DFT results

Crystal	Case	Method	Remark	Effective polar phonon frequency [cm-1]
tetragonal (P42/nmc) HfO2 with Pr on 6.25% of the cation sites and compensating vacancies on 1.56% of the O sites	stress-free, one quasi-random Hf30Pr2O63 cell	r²SCAN+rVV10	the tetragonal cell is distorted, and is tetragonal only on average; the cell is held, and may deform if free	201